Computed values

At the r²SCAN level, a MIM capacitor stack with an amorphous Al2O3 dielectric and Mo(110) electrodes (at interface 2) (remark: one small model of the interface) shows an areal density of Mo-Al bonds from electrode to oxide of 10.7 per nm², a mean length of Mo-Al bonds from electrode to oxide of 2.89 Å, an areal density of Mo-O bonds from electrode to oxide of 11.6 per nm² and a mean length of Mo-O bonds from electrode to oxide of 2.20 Å.